Computed values

| Compound | Space group | Method | Atomic volume [A^3/atom] |
|---|---|---|---|
| Hf2 O6 Sn1 | P-3m1 | PET-OMat-S (machine-learned potential) | 11 |
| Pb1 Tl1 | R-3m | SCAN | 30 |